Computed values

According to r2SCAN+rVV10, a (100)-oriented MoCoGa surface (I4mm) (t_film = 11.0 Å) has an electron work function of 3.93 eV.

According to MS-B86bl, Co replacing Ni (14-fold site) in Ni2Ge (P63/mmc) (1-in-24 replacement) has a mean density of states in a window of roughly ±0.4 eV centred on E_F of 0.581 states/eV per atom.

At the PBEsol level, VMo (Pm-3m) shows a mean density of states in a window of roughly ±0.2 eV centred on E_F of 0.655 states/eV per atom, an average Fermi velocity of 6.925 10⁵ m/s, a VRH shear modulus G of 76.54 GPa, an E_Hill of 207.9 GPa, an elastic stiffness constant C11 of 412.6 GPa and an elastic stiffness constant C12 of 159.3 GPa.

According to SG4, Pt2Ga3 (C2/m) has a theoretical energy band gap of 0.00 eV.

According to r2SCAN, Hf6FeTe2 (P31m) has a unit-cell edge length a of 7.716 Å and a lattice constant c of 3.531 Å.

According to LDA, S replacing As in ordered InAs0.5Sb0.5 (P4/nmm) (1-in-8 replacement) has a mean density of states in a window of roughly ±0.4 eV centred on E_F of 0.393 states/eV per atom.

At the PBEsol level, a (10-10)-oriented Ti6MnP2 surface (P-62m) (t_film = 5.9 Å) shows a mean density of states in a window of roughly ±0.2 eV centred on E_F of 1.072 states/eV per atom, a spin polarization around the Fermi energy of -7.78 % and a highest spin magnetic moment among all atomic sites of 0.565 μ_B.

According to HSE06, Ga replacing Al (site 2 of 4) in ScHf3Al8 (Cm) (1-in-24 replacement) has a substitutional energy of 0.02 eV.

According to r2SCAN, a (100)-oriented orthorhombic perovskite NaOsO3 surface (t_film = 10.7 Å) has an electron work function of 5.20 eV.

According to r2SCAN, a (110)-oriented Fe4CoSi surface (P4/mmm) (t_film = 7.9 Å) has an electron work function of 4.82 eV.

According to LDA, a (110)-oriented Ti3GaC surface (C2/m) (t_film = 11.8 Å) (remark: doubtful: it includes the strain energy of another functional's geometry) has a γ_surf of 2.76 J m-2.

According to r2SCAN+SOC, a (11-20)-oriented Zr3Ta2AlC2 surface (P3m1) (t_film = 6.3 Å) (remark: doubtful: it includes the strain energy of another functional's geometry) has a γ_surf of 2.33 J m-2.